Computed values

* Sn4RuLi (I4/mcm, tetragonal): DFT (r2SCAN) ρ (I ∥ a) at 300 K 59 μΩ cm, resistivity parallel to c at 300 K 22 μΩ cm
* GeSi2O6 (C2/c, monoclinic), p-type carriers: HSE06 + SOC highest power factor normalised by the relaxation time at 300 K 6.8 ×10¹⁰ W/(m K² s), highest power factor normalised by the relaxation time at 600 K 14 ×10¹⁰ W/(m K² s), highest power factor normalised by the relaxation time at 900 K 17 ×10¹⁰ W/(m K² s)
* SnBa3P3 (P21/c, monoclinic): r2SCAN and r2SCAN+rVV10 static k value 25.4
* WVO4 (P-1, triclinic): r2SCAN+U phonon cutoff frequency 822 cm⁻¹, ωLO,max at Γ 813 cm⁻¹, arithmetic mean of the phonon frequencies 385 cm⁻¹, first-moment Debye temperature 738 K, maximum phonon gap 0 cm⁻¹, E_ZPE 71.6 meV per atom
* Mg3BN3 (P4/mmm, tetragonal): DFT (r2SCAN) phonon cutoff frequency 1835 cm⁻¹, ωLO,max at Γ 1835 cm⁻¹, arithmetic mean of the phonon frequencies 466 cm⁻¹, first-moment Debye temperature 894 K, maximum phonon gap 621 cm⁻¹, E_ZPE 86.6 meV per atom
* Ga2SiTe (I-42d, tetragonal), p-type carriers: r2SCAN + SOC (remark: The undoped crystal's own electrons and holes change the coefficient by 10 μV/K or more up to 10¹⁸ per cm³ at 900 K, and the second set's often at heavier doping and lower temperature too. Those values hang on the gap, and on giving electrons and holes the same relaxation time. r2SCAN usually makes a gap too narrow. HSE06 gives these bands a gap of 1.28 eV) Seebeck coefficient at 900 K and a carrier concentration of 1e+18 cm⁻³ 514 μV K⁻¹, Seebeck coefficient at 900 K and a carrier concentration of 1e+19 cm⁻³ 409 μV K⁻¹, Seebeck coefficient at 900 K and a carrier concentration of 1e+20 cm⁻³ 229 μV K⁻¹, Seebeck coefficient at 900 K and a carrier concentration of 1e+21 cm⁻³ 100 μV K⁻¹
* MgP3O9 (Cc): DFT (r2SCAN) (remark: without LO-TO splitting) highest phonon wavenumber at q = 0 (without LO–TO splitting) 1308 cm⁻¹
* LaInSe2 (Amm2): r2SCAN + SOC (remark: The undoped crystal's own electrons and holes change the coefficient by 10 μV/K or more up to 10¹⁸ per cm³ at 300 K, up to 10¹⁹ at 600 K and up to 10²⁰ at 900 K, and the second set's often at heavier doping and lower temperature too. Those values hang on the gap, and on giving electrons and holes the same relaxation time. r2SCAN usually makes a gap too narrow. HSE06 gives these bands a gap of 0.32 eV) undoped electrical conductivity over relaxation time along the a axis at 300 K 0.074 ×10¹⁸ per Ω m s, undoped electrical conductivity over relaxation time along the a axis at 600 K 1.2 ×10¹⁸ per Ω m s, undoped electrical conductivity over relaxation time along the a axis at 900 K 4.0 ×10¹⁸ per Ω m s, ratio of b-axis electrical conductivity to relaxation time at 300 K without doping 0.060 ×10¹⁸ per Ω m s, ratio of b-axis electrical conductivity to relaxation time at 600 K without doping 1.1 ×10¹⁸ per Ω m s, ratio of b-axis electrical conductivity to relaxation time at 900 K without doping 3.6 ×10¹⁸ per Ω m s
* AgZn3(CO3)4 (C2): r2SCAN and HSE06 maximum polar-mode LO frequency ωLO 1566 cm⁻¹
* AgSiBO4 (I-4, tetragonal): DFT (r2SCAN) root mean square atomic displacement (O, ∥ c, 298 K) 0.092 angstrom, root-mean-square displacement of oxygen perpendicular to the c axis at 298 K 0.082 angstrom
* Heusler AlHfPd2: DFT (r2SCAN) avg. on-site spring constant k of Pd 61 N/m, avg. on-site spring constant k of Hf 167 N/m, avg. on-site spring constant k of Al 91 N/m
* In2Zn2S5 (P63mc, hexagonal): r2SCAN + SOC (remark: The undoped crystal's own electrons and holes change the coefficient by 10 μV/K or more up to 10¹⁹ per cm³ at 600 K and up to 10¹⁹ at 900 K, and the second set's often at heavier doping and lower temperature too. Those values, of which some even have their sign reversed, hang on the gap, and on giving electrons and holes the same relaxation time. r2SCAN usually makes a gap too narrow. HSE06 gives these bands a gap of 0.85 eV) intrinsic thermopower at 300 K with a scattering rate proportional to the density of states -616 μV K⁻¹, intrinsic thermopower at 600 K with a scattering rate proportional to the density of states -320 μV K⁻¹, intrinsic thermopower at 900 K with a scattering rate proportional to the density of states -218 μV K⁻¹
* chalcopyrite CdSiAs2 (I-42d): HSE06 + SOC undoped electrical conductivity over relaxation time along the a axis at 900 K 0.00047 ×10¹⁸ per Ω m s, intrinsic electrical conductivity in the c direction divided by the relaxation time at 900 K 0.00050 ×10¹⁸ per Ω m s
* CaNiP2O7 (P-1), at 300 K: r2SCAN+U frequency at 50% cumulative lattice thermal conductivity 76 cm⁻¹, frequency at 90% cumulative lattice thermal conductivity 275 cm⁻¹
* GaCo4CuSe8 (F-43m, cubic), at 600 K: DFT (r2SCAN) median mean free path Λ of thermal energy carriers 52 nm, median group velocity of heat-carrying phonons 2.6 km/s, median lifetime of heat-carrying phonons 17 ps
* NiMnSc2O6 (P21/c): r2SCAN+U average phonon frequency of the Ni atoms 242 cm⁻¹, average phonon frequency of the Mn atoms 354 cm⁻¹, average phonon frequency of the Sc atoms 259 cm⁻¹, average phonon frequency of the O atoms 451 cm⁻¹